Calculated properties

formula; symmetry; system; method; remark; result
GaAlO3; R3c; (0001)-plane biaxial strain: -1.6%; PBE; -; "hole conductivity effective mass (directional harmonic mean) 1.450 m0; E_strained − E_unstrained 8.005 meV/atom; half-trace of the in-plane stress tensor (compression negative) -8.348 GPa"
CaAl2HfO6; P4/mmm; same cell size and shape as SrAl2HfO6; r2SCAN+rVV10; doubtful; hole conductivity effective mass (directional harmonic mean) 0.841 m0
alpha-silicon nitride; P31c; -; PBEsol; doubtful; hole conductivity effective mass (directional harmonic mean) 1.364 m0
Ca2SbH; P-6m2; at 6 gigapascals; SCAN; -; hole conductivity effective mass (directional harmonic mean) 1.029 m0
ScSbS3; C2/m; -; PBE+D3(BJ); -; hole conductivity effective mass (directional harmonic mean) 1.139 m0
theta-alumina; -; (001)-plane biaxial strain: -2%; revPBE+D3(BJ); -; "hole conductivity effective mass (directional harmonic mean) 3.830 m0; E_strained − E_unstrained 8.708 meV/atom; half-trace of the in-plane stress tensor (compression negative) -7.495 GPa"
Zr3SiO8; Pmm2; -; PBEsol; doubtful; hole conductivity effective mass (directional harmonic mean) 1.426 m0
WMoS3Se; P3m1; -; optB88-vdW; -; hole conductivity effective mass (directional harmonic mean) 0.790 m0